First-principles data

the hexagonal N₂ScTa(10-10) surface [P6₃/mmc] was studied in the study of adsorption in HSE06 (starting from r2SCAN's structures), where its E_ads(H) from HSE06 equals -1.12 eV, its E_ads(Cl) from HSE06 equals -2.96 eV and its difference in adsorption energies (H minus Cl) at the HSE06 level equals 1.85 eV.
the orthorhombic N₄ScTi₃(201) surface [Cmmm] was studied in the study of adsorption in HSE06 (starting from r2SCAN's structures), where its E_ads(H) from HSE06 equals 0.14 eV, its OH adsorption energy (HSE06) equals -1.02 eV and its HSE06-calculated ΔE_H* − ΔE_OH* equals 1.16 eV.
The (10-10) surface of Cs2PtC2 [P-3m1] was studied in the study of adsorption in HSE06 (starting from r2SCAN's structures), where its E_ads(H) from HSE06 equals 0.50 eV.
the half-Heusler MgNiSb(110) surface was studied in the study of adsorption in HSE06 (starting from r2SCAN's structures), where its E_ads(H) from HSE06 equals -0.48 eV.
Within the study of adsorption in HSE06 (starting from r2SCAN's structures), the orthorhombic NTi₄(201) surface [Cmmm] is found to have an E_ads(H) from HSE06 of -1.564 eV.
The (130) surface of Zr3SiO [Cmcm] was studied in the study of adsorption in HSE06 (starting from r2SCAN's structures), where its E_ads(H) from HSE06 equals -1.42 eV.
The (10-17) surface of PdAu6 [R-3m] was studied in the study of adsorption in HSE06 (starting from r2SCAN's structures), where its E_ads(H) from HSE06 equals -0.094 eV.
Within the study of adsorption in HSE06 (starting from r2SCAN's structures), the trigonal Fe₄K₂O₇(10-10) surface [P-31m] is found to have an E_ads(H) from HSE06 of 0.37 eV.
the orthorhombic BMo₃(010) surface [Cmcm] was studied in the study of adsorption in HSE06 (starting from r2SCAN's structures), where its E_ads(H) from HSE06 equals -1.298 eV.
the orthorhombic B₃NiW₃(130) surface [Cmcm] was studied in the study of adsorption in HSE06 (starting from r2SCAN's structures), where its E_ads(H) from HSE06 equals -1.015 eV.
Within the study of adsorption in HSE06 (starting from r2SCAN's structures), the (001) surface of KRh2As2 [I4/mmm] is found to have an E_ads(H) from HSE06 of 0.64 eV, a CO adsorption energy (HSE06) of -0.242 eV and a HSE06-calculated ΔE_H* − ΔE_CO* of 0.88 eV.
The (11-20) surface of LiTi2Ir3 [P-3m1] was studied in the study of adsorption in HSE06 (starting from r2SCAN's structures), where its E_ads(H) from HSE06 equals -1.244 eV.